rev-vdW-DF2 gives the reaction MoOF3* → MoOF2* + F* on Mo(321) a Mo-F distance in the transition state (breaking bond) of 2.43 Å, a magnitude of the transition state's imaginary frequency (rigid slab) of 123 cm-1, a net Bader charge on the adsorbate in the transition state of -2.00 e and a zero-point correction to the forward barrier of -0.02 eV.
DD-r2SCAN gives nitrogen on the oxygen site (NO) in IGZO (P2/m, monoclinic) (cation-ordered model, O sublattice site surrounded by 2 Ga + 2 Zn at 2.03 Å on average, spin moment 2 μB at charge +1 and 1 μB at charge 0, higher-energy local minimum at charge +1) (remark: one charge is never the lowest (negative U); such barriers missed their lab check, and real ones can be far lower) a classical capture barrier from the configuration-coordinate curves (electron capture at charge +1) of 0.86 eV, a Marcus capture barrier (electron capture at charge +1) of 1.42 eV and a Marcus capture barrier (hole capture at charge 0) of 0.00 eV.
r2SCAN+rVV10 with spin–orbit coupling predicts that zinc substituting for tin in a free-standing black-phosphorus-like puckered SnS monolayer (remark: an unsure charge correction; such values missed their lab check) has a transition level above valence band (+2/0) of -0.20 eV, a transition level below conduction band (+2/0) of 1.98 eV and a transition level relative to the vacuum level (+2/0) of -5.16 eV.
harmonic transition-state theory on RPBE//rev-vdW-DF2 predicts that the reaction Ru(CH2CHCHCH2)(PhEt)* + O* → Ru(cyclo[C(CH2CH2)CHCHCHCHCH])(CH2CHCHCH2)* + OH* on Ru(10-15) (PhEt: ethylbenzene) (remark: only an estimate, as no saddle converged; further bonds break past the saddle) has a log10 of the forward rate constant in s⁻¹ (200 °C, per site at unit coverages) of -8.5, a log10 of the forward rate constant in s⁻¹ (300 °C, per site at unit coverages) of -4.9 and a log10 of the forward rate constant in s⁻¹ (400 °C, per site at unit coverages) of -2.3.
transition-state theory on r2SCAN+rVV10 gives MoCl5 adsorbed on a full inhibitor layer of trimethoxy(propyl)silane (bound by Si(nPr)(OMe)3 → SiC5H13O2* + CH2O* + ½ H2; 2.0 per nm²), less one molecule per cell, on bare W(110) (1.48 nm² cell) (remark: not checked against measurements; the reference layer relaxed to a lower form; with estimated vibrations) a Arrhenius activation energy of molecular desorption (400 °C) of 6.71 eV, a log10 of the prefactor of molecular desorption in s⁻¹ (400 °C) of 18.7, a log10 of the rate constant of molecular desorption in s⁻¹ (250 °C) of -46.0, a log10 of the rate constant of molecular desorption in s⁻¹ (400 °C) of -31.6 and a log10 of the rate constant of molecular desorption in s⁻¹ (550 °C) of -22.4.
r2SCAN meta-GGA gives a dangling bond of Ge3≡Ge• type near the Ge(001)/Al2O3 interface (0.7 Å into the Ge from interface 1, the upper (001) face of Ge against Al2O3, total charge 0, reaction: Ge-H → bare Ge + H in a nearby bond) (remark: one path at one site in one model; the bonds that change differ from those named; may include a change elsewhere in the stack; not checked against measurements) a reaction energy (final less initial state) of 0.85 eV.
PBEsol on HSE06 geometries predicts that the model's 55 O atoms bonded to two Si in the amorphous SiO2 in a stack of amorphous SiO2 with an amorphous HfO2 overlayer (model #2) (remark: atoms' shifts narrowly missed their lab check; one small model of the interface; includes this model's interface dipole) has a mean initial-state O 1s binding-energy shift (relative to the mean line inside the amorphous HfO2) of 0.13 eV, a lowest initial-state O 1s binding-energy shift (relative to the mean line inside the amorphous HfO2) of -0.25 eV and a highest initial-state O 1s binding-energy shift (relative to the mean line inside the amorphous HfO2) of 0.64 eV.
ωB97M-V//ωB97X-D3(BJ) predicts that gaseous Pt(MeCp)⁺ (singlet, cation of: (methylcyclopentadienyl)platinum) has an electronic energy of the triplet relative to the singlet of 0.15 eV.
HSE06-D3(BJ)//r2SCAN+rVV10 predicts that the reaction SiH2CH3* → SiH(CH3)* + H* (decomposition of an adsorbed fragment; the group's H moves to a surface Si atom that is three or more bonds from its site, and its Si atom bonds to a surface Ge atom that is two bonds from its site) at the two atoms of one dimer (Si-SiH2CH3 and Si-H) on otherwise clean Si0.5Ge0.5(001)-2×1, strained to the lattice of Si (−2.0%) (2.36 nm² cell) (remark: r2SCAN+rVV10 missed its lab check on barriers; a spin crossing wasn't calculated; a state with two lone dangling bonds may have a lower, spin-polarized form; a structure isn't fully relaxed; one random arrangement of the alloy) has an activation barrier (from the start of the path) of 1.11 eV and a reverse barrier of 1.22 eV.
optB88-vdW//rev-vdW-DF2 predicts that the (103) surface of Pt2Si (I4/mmm) (outer planes as cut: Pt/Pt/Si/Pt at depths of 0.0/0.9/1.3/1.8 Å, axes: 4.0 × 4.0 × 6.0 Å) (remark: not checked against measurements) has a surface energy (at mid-range chemical potentials) of 1.81 J/m2.
rev-vdW-DF2 predicts that the reaction Rh(acac)(cod)* → Rh(acac)* + cod* on Rh(111) precovered with 2.5 CH3 per nm² (1.57 nm² cell, acac: acetylacetonate, cod: 1,5-cyclooctadiene) (remark: this method missed its lab check on clean surfaces' barriers; the layer rearranges into a higher form than its reference, and a lower one may exist; the search may have missed a lower arrangement of the layer; DFT didn't follow the whole path) has an activation barrier from the adsorbed reactant of 1.59 eV.
DFT-LDA gives Sc-doped, O-deficient Pca2_1 Hf0.5Zr0.5O2 with Sc on 6.25% of cation sites and O vacancies on 1.56% (charge-compensating) plus 1.56% (uncompensated) of the O sites (zero stress, single Hf15Zr15Sc2O62 SQS, single domain, axis 1 ∥ long axis, axis 3 ∥ P (fluorite reference)) (remark: not checked against measurements) an elastic constant C44 of 84 GPa, an elastic constant C55 of 88 GPa and an elastic constant C66 of 124 GPa.